Calculated properties

Q: What does r²SCAN+D3(BJ) give for magnesium on the tantalum site (Mg$_\text{Ta}$) (site 1 of 2) in 6R-tantalum diselenide (1 in every 8 substituted) (remark: doubtful: the cells may differ in a second way, such as a distortion that only some of them made, so their differences needn't come from the stated change)?
A: The density of states within about 0.4 eV of the Fermi level is 0.413 states/eV per atom.

Q: What does DFT-PBEsol give for Al3Ga2NP4 (space group Imm2)?
A: The mean electron effective mass is 0.43 electron masses.